Compound  System  Theory  Zn's acceptor level above the valence-band top [eV]  Defect's deepest level, from the nearer band edge [eV]
stibiotantalite (TaSbO$_4$)  zinc replacing antimony (Zn$_{Sb}$)  r2SCAN, against HSE06's band edges  0.62  0.62